amorphous GaZnO_x (Ga/Zn = 1/2), O vacancy holding one H (charge 0; as H on metal; the missing O was bonded to 2 Ga and 1 Zn; nearest metals Ga at 1.7 Å, Ga at 2.0 Å, Zn at 2.1 Å, Zn at 2.5 Å and Zn at 3.4 Å); DFT-r2SCAN (remark: not checked against measurements; a learned potential made the glass; this form is never the stable one in HSE06); overall ESR hyperfine broadening from In, Ga and H nuclei (standard deviation σ): 85.6 mT; rms width of the whole ESR spectrum from In, Ga and H hyperfine coupling with the dominant nucleus omitted: 12.1 mT; participation ratio (PR) of the spin density as a fraction of a roughly 160-atom cell: 0.047
Al_Ir at the IrAl(110)/α-quartz SiO2(0001) coincidence interface with O-terminated SiO2, antisite areal density 1/1.27 nm⁻², 10:6 coincidence-site supercell, twisted by 0°, with 1.4% and -0.6% strain on SiO2; DFT-r2SCAN (remark: this method missed its lab check; an idealized interface, with no sites tried inside the SiO2; the partner has distorted; the host has moments that may be an artifact; the conductor would break within itself first; the fracture surfaces are metastable; the bare oxygen-rich face may have a lower form); Rice–Wang change in the work of separation per antisite atom on the IrAl fracture surface (negative if embrittling): 0.74 eV; change in work of separation normalised per unit area, antisite on the IrAl fracture surface: 0.09 J/m²
zinc-blende GaAs in F-43m, B_Ga–Ga_As complex, charge -1, spin 1/2, about Cs symmetry, nucleus: Ga with 4 As at 2.46 to 2.47 Å, 6.21 Å from the atom with the most spin, mean of 2 alike; PBEsol on HSE06 geometries (remark: the isotropic part lacks core polarization); gallium-69 contact hyperfine constant: 49.4 MHz; ⁶⁹Ga anisotropic hyperfine parameter b (A∥ = a + 2b): 6.71 MHz
Co in Fm-3m, point defect Ar_i, ferromagnetic, other low-energy site, Ar kicks out a host Co atom and occupies its site, Ar coordinated by 13 Co, host Co displaced off lattice sites, 0.08 Å from the nearest ideal Co site; PBEsol on rescaled RPBE geometries (remark: not checked against measurements; the small cell strains the interstitial, raising its energy); site energy relative to the RPBE ground-state site (Ar with 4 Co neighbours), no zero-point correction: 0.45 eV
Y on Al's site near the interface of amorphous Al2O3 on amorphous InGa3Zn2O8, 0.2 Å into the amorphous InGa3Zn2O8 from interface 1, at a site bonded to 5 O, Fermi level at the VBM of amorphous InGa3Zn2O8, against hcp Y and fcc Al; DFT-HSE06 (remark: one site in one model; a hybrid's energy for a metal is a doubtful reference; not checked against measurements); formation energy for a defect charge of 0: 0.22 eV
h-BN in P63/mmc, Al on B's site next to B on N's site, at the measured lattice, charge -1, spin 1/2, about Cs symmetry, nucleus: N with 3 B at 1.43 to 1.47 Å, 2.51 Å from the atom with the most spin, mean of 2 alike; DD-PBE0 on HSE06 geometries; isotropic hyperfine parameter A_iso of ¹⁴N: 10.4 MHz; ¹⁴N dipolar HFCC A_dip (A∥ = A_iso + 2A_dip): 1.87 MHz; CQ(¹⁴N): 0.52 MHz; atomic spin population (Voronoi partitioning): 0.035 electrons
F at an S vacancy near the interface of hexagonal BN with monolayer MoS2, 1L-MoS2 side of interface 1, defect-interface separation 1.5 Å; HISS (remark: one site in one model; shallow levels aren't counted; includes a wider rearrangement of the stack); lowest-energy charge state when the Fermi level lies at the monolayer MoS2 valence-band edge: 1 e; stable charge state with the Fermi level at the conduction band minimum of monolayer MoS2: 0.00 e
Si(111), with one H on each top Si atom, etch step (*Si)3Si(CH3) + HCl(g) → (*Si)2SiCl(CH3) + *SiH (HCl breaking the Si-Si back bond), 1.15 nm² cell; transition-state theory on HSE06-D3(BJ)//r2SCAN+rVV10 with a ωB97M-V cluster correction (remark: r2SCAN+rVV10 missed its lab check on barriers; a lower path may exist); log₁₀ of the barrier-crossing rate (s⁻¹ per free site) from the gas phase at 25 °C and 1 Torr: -28.0; log₁₀ of the barrier-crossing rate (s⁻¹ per free site) from the gas phase at 250 °C and 1 Torr: -14.7; log₁₀ of the barrier-crossing rate (s⁻¹ per free site) from the gas phase at 600 °C and 1 Torr: -7.5; log10 of the rate constant in s⁻¹ for reaction from the adsorbed state at 25 °C: -21.3